Computed values

compound & space group & functional & largest site-resolved magnetic moment [μ_B] & μ$_{0M}$ [T] \\
\hline
Mn$_{3}$K$_{2}$S$_{4}$ & Ibam, no. 72 & r2SCAN & 4.24 & 0.78 \\